{"formula": "Mg2TiSiO6", "sg": "R3", "case": "+0.8% biaxial strain in the (10-10) plane", "xc": "r2SCAN", "hole eff. mass (directional harmonic avg.) [m_e]": 1.588, "elastic strain energy [meV per atom]": 1.177, "mean in-plane stress σ∥ (positive = tensile) [GPa]": 2.851}
{"formula": "Ti3Sr2BaO9", "sg": "P-3m1", "case": "biaxial ε∥ = +1%, (0001) plane", "xc": "MACE-MPA-0 (machine-learned potential)", "V/N [A^3/atom]": 12.7}
{"formula": "SiNb2N3", "sg": "P-3m1", "case": "biaxial ε∥ = -3.6%, (0001) plane", "xc": "revPBE", "density of electronic states g(E) within roughly 0.4 eV on either side of the Fermi level [states/eV per atom]": 0.292}
{"formula": "Zn3Cs2N2Te", "sg": "P6/mmm", "xc": "HSE06@PBE", "theoretical Eg (direct) [eV]": 1.348}